Si monovacancy near the SiO2/Si(001) interface (model 3), Si side of interface 2, 4.8 Å in, site bound to 4 Si | TASK (remark: one site in one model; a nearby site is lower; a lower state of another sort isn't counted; the defect moves or rebonds away from this site; the same calculation in HSE06 missed its lab check) | ε(0/-1) − E_VBM, Si 0.27 eV
Si DB backed by three Si atoms near the Si(001)/HfSiO4 interface, interface 2 (lower Si(001) face in contact with HfSiO4), 0.6 Å into the Si | HISS (remark: one site in one model; the same calculation in HSE06 failed its lab check) | ε(+1/0) − E_VBM, Si 0.20 eV | ε(0/-1) − E_VBM, Si 1.21 eV
interstitial H atom near the interface of a Si4O5N2 layer on Si(001), z = 4.3 Å into a-Si4O5N2 (z = 0 at interface 1), nearest bonded atoms 1 N at q = +1 and 1 Si at q = -1 | TASK (remark: one site in one model; one charge is only metastable; the same calculation in HSE06 missed its lab check) | ε(+1/0) − E_VBM, Si 1.27 eV | ε(0/-1) − E_VBM, Si -0.54 eV